Computed values

## S substituting for O near the interface of amorphous HfO2 on single-layer MoS2, 1.2 Å into the amorphous HfO2 from interface 1, at a site bonded to 3 Hf
HSE06+D3(BJ) results
remark: one site in one model; shallow levels aren't counted; includes a wider rearrangement of the stack; a more oxidized form may be more stable; a charge that is stable in HSE06 wasn't tried in r2SCAN
equilibrium charge state at EF = E_VBM of monolayer MoS2: 6 e
energetically most favourable defect charge with the Fermi level at the CB edge of a single MoS2 layer: 0.00 e

## Mo substituting for Si near the interface of amorphous SiO2 on single-layer MoS2, 3.1 Å into the amorphous SiO2 from interface 2, at a site bonded to 4 O
TASK results
remark: one site in one model; shallow levels aren't counted; includes a wider rearrangement of the stack
equilibrium charge state at EF = E_VBM of monolayer MoS2: 1 e
energetically most favourable defect charge with the Fermi level at the CB edge of a single MoS2 layer: 0.00 e